Au5NiAs (P4/mmm) by PET-OMat-S (machine-learned potential) => formation energy per atom 0.12 eV/atom
In2NBi (P4/nmm) by MS0 (remark: doubtful: it includes the strain energy of another functional's geometry) => formation energy per atom 0.34 eV/atom